First-principles data

According to r2SCAN, S substituting for Si at the Σ5 (310)[001] symmetric tilt grain boundary in fluorite NiSi2 (one solute atom per 0.92 nm²) (remark: not checked against measurements) has a solute segregation energy to the energetically preferred site from a substitutional site in bulk NiSi2 (negative if bound) of -1.09 eV.